First-principles data

1. 1T-titanium(IV) telluride, Nb incorporated on the Ti sublattice (NbTi), sublattice concentration 1/9: rev-vdW-DF2 substitution energy 0.97 eV
2. MoCu4 (space group I4/mmm), (110) facet, 5.4 Å thick film: r²SCAN surface energy 2.20 J/m²
3. Hf5Mn4Ga (space group P4/mmm): BLYP net moment 0.21 μB per atom
4. NbP4 (space group C2/c): r²SCAN volume 17.4 Å³ per atom
5. Cr2Ag2SbS6 (space group C2/m), (010) surface, 10.7 Å film: PBEsol largest spin moment on one atom 2.518 μB
6. Y2ZnAl3 (space group Fmmm): HSE06 density of states within about 0.4 eV of the Fermi level 0.407 states/eV per atom
7. FeRhPdZn (space group F-43m), (110) surface, 8.4 Å film: LDA density of states within about 0.2 eV of the Fermi level 0.743 states/eV per atom, largest spin moment on one atom 3.107 μB
8. Ba2SnTe3 (space group C2/c): PET-OMAD-S (machine-learned potential) shear modulus (Hill average) 15.36 GPa, Young's modulus (Hill average) 39.21 GPa, Poisson's ratio (Hill average) 0.276, longitudinal speed of sound in a polycrystal 3.003 km/s, transverse speed of sound in a polycrystal 1.669 km/s, elastic Debye temperature 163.2 K
9. Sr2MgBi2 (space group Cmc21), (100) facet, 9.7 Å thick film: LDA (remark: doubtful: it includes the strain energy of another functional's geometry) surface energy 0.76 J/m²
10. calcium silicofluoride (space group Fm-3m), neutral missing Si atom (VSi), 32 atoms per supercell: TASK net spin moment of the cell 4 μB, largest spin moment on one atom 0.619 μB
11. MgZn3S3Se (space group P3m1), (11-20) facet, 5.8 Å thick film: LDA computed band gap 2.41 eV
12. Y2Pt2Bi (space group P4/mbm), (100) facet, 7.9 Å thick film: r²SCAN mean distance to the nearest neighbour 2.879 Å, distance between the film's outermost nuclei 5.923 Å, shortest distance between two atoms 2.836 Å
13. SrAlSiH (space group P3m1), (11-20) facet, 4.2 Å thick film: r²SCAN surface energy 0.96 J/m²
14. PbCO2Cl (space group C2/m), P incorporated on the C sublattice (PC), sublattice concentration 1/8: TM (remark: doubtful: the cell's symmetry or starting geometry may have kept it from a lower structure) largest spin moment on one atom 0.185 μB
15. PbSnSSe (space group Cm), Te incorporated on the Se sublattice (TeSe) (next to 2 Pb and 3 Sn), sublattice concentration 1/6: HSE06 computed widest gap near the Fermi level 1.210 eV, computed gap between filled and empty levels 1.210 eV
16. Cs2TaBr2I4 (space group C2/m): HSE06 density of states within about 0.4 eV of the Fermi level 0.343 states/eV per atom
17. Ca2CdO3 (space group Immm): r²SCAN computed band gap 2.73 eV
18. D019 WIr3 (space group P63/mmc), Al substituting for W, 1 in 6: PBEsol substitution energy -0.78 eV
19. V3Te (space group Pm-3n): r²SCAN lattice constant a 4.883 Å
20. Au3Ag2In (space group Pmmn), neutral Au antisite on the Ag site (AuAg), 24 atoms per supercell: r²SCAN density of states within about 0.4 eV of the Fermi level 0.258 states/eV per atom
21. SrMgGe (space group Pnma), (001) facet, 12.7 Å thick film: HSE06 electron affinity 2.14 eV
22. HfTiMoNi (space group P4mm), (110) facet, 9.0 Å thick film: optPBE-vdW work function 4.35 eV
23. ordered MgZr0.5Ti0.5, (110)-cut slab, ca. 8 Å thick, outermost magnesium exchanged for lithium: PBEsol+DMFT largest lasting moment of a d shell in the paramagnet 0.699 μB, largest instantaneous moment of a d shell 1.821 μB, mass enhancement of the quasiparticles 1.229
24. sulphotsumoite (Bi3Te2S), Ni incorporated on the Bi sublattice (NiBi) (next to 3 S), sublattice concentration 1/18: HSE06 (remark: doubtful: the moment doesn't fit the electron count, so bands are partly filled on this k-mesh) computed widest gap near the Fermi level 0.279 eV, computed gap between filled and empty levels 0.000 eV, net spin moment of the cell 1.5 μB, largest spin moment on one atom 1.567 μB